Calculated properties

Formula  Case  Theory  Remark  Result
NiSi(010) (clean surface, Pnma indexing, b = shortest axis)  I atom (bonded to Si) of intact adsorbed SiI4, coverage 0.89 per nm²  PBEsol ΔSCF on r2SCAN+rVV10 geometries  not checked against measurements; the thin slab distorts; the surface is metastable, as it has a lower form; partly dissociated, with a bond stretched by over 18%; at best metastable, as a reacted form is lower; a charge-transfer final state, so the main line may lie higher  I 3d5/2 BE shift (after adding the work function of the surface without adsorbates, reference: I attached to Si in SiI4 vapor) -2.08 eV
clean h-La2O3(0001) surface  I atom (in H2ISi; bonded to Si, and to La of the surface) of reacted SiH2I2 (split into H2ISi (on La and O) and I (on La)), coverage 0.83 per nm²  PBEsol ΔSCF on r2SCAN+rVV10 geometries  not checked against measurements; other products may be lower; a little less sure, as it converged slowly  EB(I 3d5/2) − EB(I 3d5/2, I bonded to Si in SiH2I2 gas) -1.54 eV
pristine Ir(111)  I atom (bonded to H, and to Ir of the surface) of intact adsorbed HI, coverage 0.98 per nm²  r2SCAN ΔSCF on r2SCAN+rVV10 geometries  not checked against measurements; at best metastable, as a reacted form is lower  I 3d5/2 BE shift (after adding the work function of the surface without adsorbates, reference: I attached to H in HI vapor) -1.23 eV; I 3d5/2 BE shift, initial-state part (adsorbate-free surface WF added, reference: I bonded to H in gas-phase HI) 2.24 eV; I 3d5/2 BE shift due to final-state effects, referenced to I bound to H in HI vapor (WF of the adsorbate-free surface added to the BE) -3.47 eV
Si-terminated bare CoSi2(111) surface (outermost trilayer Si-Co-Si)  I atom (in I2Si; bonded to Si, and to Co of the surface) of reacted SiI4 (split into I2Si (on Co and Si) and 2 × I (on Co and Si)), coverage 0.91 per nm²  RPBE ΔSCF on r2SCAN+rVV10 geometries  not checked against measurements; other products may be lower  I 3d5/2 BE shift (after adding the work function of the surface without adsorbates, reference: I attached to Si in SiI4 vapor) -1.31 eV
bare GaN(10-10) surface  I atom (bonded to Si, and to Ga of the surface; one of 2 alike) of intact adsorbed SiH2I2, coverage 1.01 per nm²  PBEsol ΔSCF on r2SCAN+rVV10 geometries  not checked against measurements; at best metastable, as a reacted form is lower  EB(I 3d5/2) − EB(I 3d5/2, I bonded to Si in SiH2I2 gas) -0.31 eV